Computed values

At the LDA level, a neutral rhenium-on-tantalum antisite defect (Re_Ta) (site 2 of 2) in Ta3ReSe8 (No. 44) (periodic cell with 24 atoms) (remark: doubtful: the average over energy may be far from the value at the Fermi level itself, and can even change the other way) shows a density of states N(E) averaged over approximately E_F ± 0.4 eV of 0.197 states/eV per atom.

According to LDA, a neutral Si vacancy (4-fold site) in La2Ni4GaSi3 (P-4m2) (30-atom cell) has a density of states N(E) averaged over approximately E_F ± 0.4 eV of 0.777 states/eV per atom.

At the rVV10 level, a neutral vacant platinum site (Va_Pt) (next to 3 Se and 3 Te) in TiPt2Se3Te3 (No. 156) (periodic cell with 36 atoms) (remark: doubtful) shows a density of states N(E) averaged over approximately E_F ± 0.4 eV of 0.607 states/eV per atom and a maximum local spin moment of 0.295 μB.

According to HSE03, D011 NiAl3 has a density of states N(E) averaged over approximately E_F ± 0.4 eV of 0.242 states/eV per atom.

According to AM05, Co2Al5 (No. 194) has a density of states N(E) averaged over approximately E_F ± 0.4 eV of 0.286 states/eV per atom.

According to PBEsol, VMoGe4 (No. 67) has a density of states N(E) averaged over approximately E_F ± 0.4 eV of 0.373 states/eV per atom, a G_H of 128.5 GPa, an E_VRH of 305.7 GPa, a Poisson's ratio (Hill) of 0.190, an isotropic aggregate V_P of 6.353 km/s and a polycrystalline shear wave velocity of 3.932 km/s.

At the HSE06 level, a neutral Hf vacancy in ScHfCuGa (F-43m) (32-atom cell) shows a density of states N(E) averaged over approximately E_F ± 0.4 eV of 0.470 states/eV per atom, a spin polarization P close to the Fermi level of -8.95 %, a total spin magnetic moment of the cell of 1.47 μB and a maximum local spin moment of 0.328 μB.

According to r²SCAN, zinc on the nickel site (Zn_Ni) in Ti3Ni (No. 223) (site fraction 1/8) has a density of states N(E) averaged over approximately E_F ± 0.4 eV of 1.201 states/eV per atom.

According to PBEsol, Ca2Nb3O8 (C2/m) has a density of states N(E) averaged over approximately E_F ± 0.4 eV of 0.289 states/eV per atom.

At the HSE06 level, S substituting for P (next to 1 Al and 3 Ga) in Ga7AlN6P2 (P3m1) (1 in 8) shows a density of states N(E) averaged over approximately E_F ± 0.4 eV of 0.051 states/eV per atom.

According to SOGGA, YPd2Al (No. 194) has a density of states N(E) averaged over approximately E_F ± 0.4 eV of 0.542 states/eV per atom.

According to PBEsol, a neutral vacant copper site (Va_Cu) in NiCuSn2 (No. 51) (periodic cell with 32 atoms) has a density of states N(E) averaged over approximately E_F ± 0.4 eV of 0.511 states/eV per atom.

According to r²SCAN, Sc3Co2Ga (No. 123) has a density of states N(E) averaged over approximately E_F ± 0.4 eV of 0.419 states/eV per atom, a spin polarization P close to the Fermi level of 25.96 % and a maximum local spin moment of 1.207 μB.

According to r2SCAN+D3(BJ), PtPS (P213) has a density of states N(E) averaged over approximately E_F ± 0.4 eV of 0.469 states/eV per atom.

At the r²SCAN level, AgPd5Al (No. 1) shows a density of states N(E) averaged over approximately E_F ± 0.4 eV of 0.617 states/eV per atom and an energy relative to the composition-weighted average of Ag6Al and Pd6Al in their R-3 forms of -33.08 meV/atom.

According to PBEsol, silicon on the carbon site (Si_C) in TiNb3CN3 (No. 221) (site fraction 1/4) has a density of states N(E) averaged over approximately E_F ± 0.4 eV of 0.441 states/eV per atom.

According to HSE06, a neutral vacant cobalt site (Va_Co) (site 1 of 4) in Ta2NbWCo8 (No. 156) (periodic cell with 36 atoms) (remark: doubtful: the cells may be in different spin or electronic states, so their differences needn't come from the stated change) has a density of states N(E) averaged over approximately E_F ± 0.4 eV of 0.505 states/eV per atom, a spin polarization P close to the Fermi level of 1.00 %, a total spin magnetic moment of the cell of 50.45 μB and a maximum local spin moment of 2.168 μB.

At the r2SCAN+D3(BJ) level, a neutral vacant palladium site (Va_Pd) (13-fold site) in Pd8Si2S (No. 2) (periodic cell with 33 atoms) shows a density of states N(E) averaged over approximately E_F ± 0.4 eV of 0.386 states/eV per atom.

At the PBEsol level, a neutral vacant niobium site (Va_Nb) in Cs2NbBr2I4 (No. 139) (periodic cell with 36 atoms) shows a density of states N(E) averaged over approximately E_F ± 0.4 eV of 0.524 states/eV per atom.

According to r2SCAN+SOC, neutral hydrogen in an interstitial position (H_i) in Cu3BiS4 (No. 121) (periodic cell with 32 atoms) has a density of states N(E) averaged over approximately E_F ± 0.4 eV of 0.542 states/eV per atom.

At the LDA level, gallium on the gold site (Ga_Au) in delta-AuSn (No. 194) (25% Ga-doped) shows a density of states N(E) averaged over approximately E_F ± 0.4 eV of 0.379 states/eV per atom.

According to optB88-vdW, Hf2ZrNi (No. 123) has a density of states N(E) averaged over approximately E_F ± 0.4 eV of 0.941 states/eV per atom.

At the r²SCAN level, Y8ZnAl2 (P-1) shows a density of states N(E) averaged over approximately E_F ± 0.4 eV of 0.961 states/eV per atom.

At the r2SCAN+rVV10 level, Ti2Ru3RhAl2 (No. 25) shows a density of states N(E) averaged over approximately E_F ± 0.4 eV of 0.330 states/eV per atom.